{"compound": "amorphous HfO2 with 6.7 OH/nm²", "system": "reaction O-H* + Hf(NEtMe)4 → O-Hf(NEtMe)3* + HNEtMe (Hf(NEtMe)4 = tetrakis(ethylmethylamido)hafnium), lateral cell area: 1.19 nm²", "method": "HSE06-D3(BJ)//r2SCAN+rVV10", "remark": "r2SCAN+rVV10 missed its lab check on barriers; one patch of a glass that a learned potential made", "transition-state level, with the zero of energy at the separated reactants [eV]": -2.19}
{"compound": "bare TiN(100)", "system": "reaction ZrCp(NMe2)3 → Zr(NMe2)3* + C5H5* (ZrCp(NMe2)3 = (cyclopentadienyl)tris(dimethylamido)zirconium), 1.16 nm² cell", "method": "rev-vdW-DF2//r2SCAN+rVV10", "remark": "r2SCAN+rVV10 missed its lab check on barriers; from a constrained structure, not a true saddle", "transition-state level, with the zero of energy at the separated reactants [eV]": -0.85}
{"compound": "bare W(110) slab", "system": "reaction [C4H9S]* + Hf(OtBu)4 → OtBu* + [C4H9S]Hf(OtBu)3 (Hf(OtBu)4 = tetrakis(tert-butoxo)hafnium) at a full inhibitor layer of butanethiol (bound by BuSH → C4H9S* + ½ H2; 6.1 per nm²), lateral cell area: 1.48 nm²", "method": "r2SCAN+rVV10", "remark": "not checked against measurements; a surface atom is drawn up, over an unknown barrier; an inhibitor lifts off the surface, over an unknown barrier; from a constrained structure, not a true saddle", "transition-state level, with the zero of energy at the separated reactants [eV]": 8.36, "E_a from the adsorbed state [eV]": 8.98}